LDA run on ordered Cd0.75Hg0.25S (No. 25) finished: mh* (harmonic average over directions) = 0.165 m₀
HSE06+D3 run on AlPGeS (No. 156), constrained to the AlPSiS lattice finished: K0 = 37 GPa
r²SCAN run on In2Cu9Ge (No. 123), (110) biaxial strain, ε = +1% finished: lattice parameter a = 3.774 Å, lattice parameter c = 11.36 Å, ρ_calc = 8.976 g/cm3, mean nearest-neighbour distance = 2.612 Å, minimum first-shell distance around In = 2.644 Å, maximum first-shell bond length around indium = 2.732 Å
r²SCAN run on ordered Ga2Se0.5Te2.5 (No. 44), constrained to the Sb4SeTe5 lattice finished: near-Fermi-level density of states (DOS, window half-width ≈ 0.2 eV) = 0.524 states/eV per atom
GAM run on Zr5B4 (No. 166), constrained to the Zr5C4 lattice finished: near-Fermi-level density of states (DOS, window half-width ≈ 0.2 eV) = 0.559 states/eV per atom
PBEsol+DMFT run on MnBiCu2Se4 (No. 121), constrained to the Cu2InMnSe4 lattice finished: maximum PM-phase persistent d-shell moment = 4.028 Bohr magnetons, largest instantaneous d-shell magnetic moment = 4.127 Bohr magnetons
HSE run on PbGe3Te4 (No. 160), at p = 1 GPa finished: lattice parameter a = 8.532 Å, lattice parameter c = 11.21 Å, ρ_calc = 6.593 g/cm3, mean nearest-neighbour distance = 2.846 Å, minimum first-shell distance around Pb = 3.029 Å, maximum first-shell bond length around lead = 3.169 Å
GGA-PBEsol run on TaSrB4 (No. 191) finished: volume per atom = 10.9 Å3/atom
PET-OMat-S (machine-learned potential) run on Rh3RbO6 (No. 12) (remark: without LO-TO splitting) finished: maximum zone-center phonon frequency (no LO-TO splitting) = 535 cm^-1
rVV10 run on AsPTe3 (No. 12) finished: K0 = 39 GPa
rVV10 run on C10H10Au2Cl2N2Se2 (No. 2) finished: mh* (harmonic average over directions) = 2.786 m₀, G_VRH = 4.03 GPa, Hill Young's modulus EH = 11.08 GPa, Poisson's ratio (Voigt–Reuss–Hill average) = 0.376
GGA-PBEsol run on VLiO3 (No. 148) finished: median optical excitation energy = 5.010 eV
PET-MAD-S 1.6 (machine-learned potential) run on CdZrMg (No. 129) (remark: doubtful: it relaxed to a cell whose proportions differ from the given one's by over 8%; without LO-TO splitting) finished: maximum zone-center phonon frequency (no LO-TO splitting) = 230 cm^-1
r²SCAN run on NaBaCoH6 (F-43m), +3.38% shear strain between [110] and [001] (remark: doubtful) finished: average electron effective mass = 0.99 m₀
GGA-PBEsol run on Rh2MoTi3 (No. 164) finished: volume per atom = 14.6 Å3/atom
GGA-PBEsol run on AuScBaTe3 (No. 63), (001) biaxial strain, ε = -0.8% finished: energy relative to the unstrained structure = 1.176 meV/atom, mean biaxial stress (tension positive) = -0.824 GPa